First-principles data

Q: What does r2SCAN+rVV10 shifted to the HSE06 gap give for Tl3PaV2Se6 (C2/m)?
A: The refractive index at 589 nm (nearly perpendicular to the ab plane) is 3.32, the refractive index at 589 nm (at 3° from a) is 3.71 and the refractive index at 589 nm (along b) is 3.80.

Task: estimate the r²SCAN result for Pd14CuSn (#38).
Answer: plasma frequency 3.66 eV, rms Fermi velocity 2.62 ×10⁵ m/s, resistivity times mean free path 11.8 ×10⁻¹⁶ Ω m², lowest plasma frequency 2.82 eV, highest plasma frequency 4.22 eV and resistivity times mean free path along best axis 8.84 ×10⁻¹⁶ Ω m²

Task: estimate the r²SCAN result for HfTa3V8 (#156).
Answer: mean Bader charge (Hf) 1.12 e, mean Bader charge (Ta) 0.11 e and mean Bader charge (V) -0.18 e

Task: estimate the r²SCAN result for Zr2IrIn (#123).
Answer: mean Bader charge (Zr) 1.32 e, mean Bader charge (Ir) -1.78 e and mean Bader charge (In) -0.86 e

Q: What does r2SCAN+rVV10 give for RbLiOsCl6 (#149)?
A: The magnetisation is 0.093 T.

Task: estimate the r²SCAN result for double perovskite Sr2NdSbO6.
Answer: elastic constant (C11) 213 GPa, elastic constant (C12) 116 GPa, elastic constant (C13) 80.2 GPa, elastic constant (C22) 224 GPa, elastic constant (C23) 74.8 GPa and elastic constant (C33) 249 GPa

Task: estimate the r2SCAN+rVV10 result for RbOsH2Cl8 (#2).
Answer: mean Bader basin volume (Rb) 27.8 Å³, mean Bader basin volume (Os) 12.9 Å³, mean Bader basin volume (H) 3.6 Å³ and mean Bader basin volume (Cl) 28.9 Å³

Task: estimate the r2SCAN+rVV10 result for Cs2ZrIBr5 (I4mm).
Answer: mean Bader basin volume (Cs) 38.1 Å³, mean Bader basin volume (Zr) 12.8 Å³, mean Bader basin volume (I) 45.7 Å³ and mean Bader basin volume (Br) 38.7 Å³

Q: What does r2SCAN+U give for TlV4O8 (Cm)?
A: The electron mass (along b) is 3.4 m_e, the electron mass (along a) is 6.2 m_e and the electron mass (normal to the ab plane) is 9.2 m_e.

Task: estimate the r²SCAN result for Sc3Cu (#62).
Answer: interband ε2 (3 eV) 11 and interband ε2 (5 eV) 4.8

Task: estimate the r2SCAN+rVV10 shifted to the HSE06 gap result for CsBiCuCl6 (#5).
Answer: refractive index at long wavelengths 1.80, electronic permittivity 3.24, refractive index at 589 nm 1.86, birefringence at long wavelengths 0.099, birefringence at 589 nm 0.116 and onset of direct absorption at 1 per μm 2.58 eV

Task: estimate the HSE06 result for RbLuCoO3 (Cmcm).
Answer: calculated band gap 3.6 eV